Calculated properties

[HSE06 on r2SCAN geometries] glassy InGaZnO4, Ga atom (bonded to 4 O; 2.24 Å from the defect) at an O vacancy holding one H (charge +1; as H on metal; the missing O was bonded to 3 In and 1 Ga; nearest metals In at 2.1 Å, In at 2.2 Å, Ga at 2.3 Å, In at 2.3 Å and Ga at 3.3 Å) (remark: such values missed their lab check; a learned potential made the glass): quadrupole coupling C_Q of ⁷¹Ga = -24.4 MHz